| formula | case | functional | remark | result |
|---|---|---|---|---|
| Ge atom dissolved interstitially in amorphous Cu50Zr50 | relaxed from the largest voids, mean over sites | r2SCAN meta-GGA | a learned potential made the glass | Bader charge of Ge (at rest) -1.36 e; Bader volume of Ge (at rest) 21.5 Å³; magnetic moment of Ge (at rest) 0 μB; distance from Ge to its nearest atom (at rest) 2.50 Å |
| tetragonal GeO2 | osmium at the germanium position (OsGe), charge +2, atom: Ge with 6 O at 1.83 to 1.98 Å, 3.5 Å from the defect | r2SCAN meta-GGA | - | Bader charge of Ge (ground state) 2.59 e; change in the Bader charge of Ge (from the perfect crystal) 0.01 e |